{"compound": "Cu2AlBSe4", "space_group": "I-4", "method": "DFT-r2SCAN", "incompressibility [GPa]": 83}
{"compound": "cubic GaAs", "method": "r2SCAN+rVV10", "incompressibility [GPa]": 75, "expt.": "bulk modulus 75.4 GPa (single crystal, 298 K, from single-crystal elastic constants)"}
{"compound": "RbTaO3", "space_group": "Pm-3m", "method": "DFT-r2SCAN", "incompressibility [GPa]": 205}
{"compound": "Fe5Ir3", "space_group": "Cmmm", "method": "DFT-r2SCAN", "incompressibility [GPa]": 236}
{"compound": "trigonal Y2Ga7", "space_group": "P-3m1, #164", "method": "DFT-r2SCAN", "incompressibility [GPa]": 79}
{"compound": "orthorhombic BaSnS3", "space_group": "Pnma, #62", "method": "r2SCAN+rVV10", "incompressibility [GPa]": 56}
{"compound": "hexagonal TiFe6Ge6", "space_group": "P6/mmm, #191", "method": "DFT-r2SCAN", "incompressibility [GPa]": 142}
{"compound": "rhombohedral Sr2MgNi16", "space_group": "R3m, #160", "method": "DFT-r2SCAN", "incompressibility [GPa]": 133}
{"compound": "tetragonal TiTaC2", "space_group": "P4/mmm, #123", "method": "DFT-r2SCAN", "incompressibility [GPa]": 305}
{"compound": "CaSc2O4", "space_group": "Pnma", "method": "DFT-r2SCAN", "incompressibility [GPa]": 158}
{"compound": "β-FeSi2", "method": "DFT-r2SCAN", "incompressibility [GPa]": 197, "expt.": "bulk modulus 243.5 GPa"}
{"compound": "cubic Dy3Ni6Si2", "space_group": "Im-3m, #229", "method": "DFT-r2SCAN", "incompressibility [GPa]": 130}
{"compound": "tetragonal Hf2Si", "space_group": "I4/mcm, #140", "method": "DFT-r2SCAN", "incompressibility [GPa]": 148}
{"compound": "Mo2Si", "space_group": "I4/mcm", "method": "DFT-r2SCAN", "incompressibility [GPa]": 260}
{"compound": "orthorhombic LiCo3Ga4", "space_group": "Pmmm, #47", "method": "DFT-r2SCAN", "incompressibility [GPa]": 127}
{"compound": "Ba3Ta2O8", "space_group": "R-3m", "method": "DFT-r2SCAN", "incompressibility [GPa]": 75}